crystal; system; functional; Hirshfeld charge of the N atom (as an adatom) [e]; Hirshfeld charge of the N atom (in the top layer) [e]
clean Si(001)-2×1, with its top layer of Ge; reaction N (adatom) + Ge (top layer) → N (top layer) + Ge (adatom) (incorporation of an adatom), 2.36 nm² cell; r²SCAN+rVV10; -0.33; -0.33